Simulation summary

HSEsol run on Cs2K2ZnP2 (R-3m) finished: theoretical direct band gap = 1.803 eV
PBEsol+DMFT run on L12 Ni3Fe (Pm-3m), -2% uniaxial strain parallel to [110] finished: highest long-lived on-site d-electron moment in the paramagnetic (PM) phase = 2.537 μB, max. instantaneous d moment = 2.753 μB
r²SCAN run on monoclinic HfVS2Se2 (C2/m) (remark: doubtful: it includes the strain energy of another functional's geometry) finished: formation energy per atom = -1.27 eV/atom
LDA+SOC run on tetragonal Na2BaS2 (I4/mmm) (remark: doubtful) finished: CBM effective mass = 0.59 m_0
HSE12s run on tetragonal CuIn3P2S2 (P-4m2) finished: volume = 23.6 Å³/atom
r²SCAN+D3(BJ) run on orthorhombic InSbS3 (Cmc21) finished: CBM effective mass = 0.36 m_0
r²SCAN run on tetragonal Cr2Mn3Al (P4/mmm), (001) in-plane biaxial strain of -1.5% finished: lowest zone-center optical phonon frequency (negative if imaginary) = 140.5 cm⁻¹
GGA-PBEsol run on L12 CrPt3 (Pm-3m), +0.75% biaxial strain in the (110) plane (remark: without LO-TO splitting) finished: highest Γ-point phonon frequency = 206 cm⁻¹
GGA-PBEsol run on cubic cesium tetrahydroaluminate (CsAlH4) (F-43m) finished: CBM effective mass = 0.69 m_0
GGA-PBEsol run on rhombohedral NaLuP2O6 (R3) finished: formation energy per atom = -2.31 eV/atom
GGA-PBEsol run on trigonal Cr2WRh9 (P-3m1) finished: volume = 13.4 Å³/atom
GAM run on tetragonal Mg2SiTe4 (I-42m) finished: volume = 36.6 Å³/atom
r²SCAN run on orthorhombic Ti2CN (Pnnm) finished: total EPC strength λ = 0.931, mean free path of electrons at 300 K = 2.759 nm
optPBE-vdW run on tetragonal LaLuH4 (P4/nmm), superlattice period 2 + 2 finished: theoretical energy gap = 0.00 eV
HSE12s run on tetragonal ordered Pd4Te0.5S0.5 (P-4) finished: density of states within about 0.2 eV of the Fermi energy = 0.337 states/eV per atom
PET-OMat-S (machine-learned potential) run on tetragonal Fe6InSi (P4/mmm) finished: Voigt–Reuss–Hill shear modulus = 49.41 GPa, modulus of elasticity (Hill average) = 131.7 GPa, c11 = 234.9 GPa, c12 = 42.63 GPa, c13 = 125.6 GPa, c33 = 134.0 GPa